Computed values

Q: What does PET-OMAD-S (machine-learned potential) give for monoclinic Al3GaS4Te2 in #8?
A: The bulk elastic modulus is 24 GPa.

Task: estimate the PET-OMat-S (machine-learned potential) result for cubic ScPd2 in #227.
Answer: bulk elastic modulus 134 GPa

Q: What does EAM (force field) give for monoclinic PdAuCu3 in #15?
A: The bulk elastic modulus is 126 GPa.

Q: What does MACE-MPA-0 (machine-learned potential) give for Cu9Zn2Ge in P4/mmm?
A: The bulk elastic modulus is 120 GPa.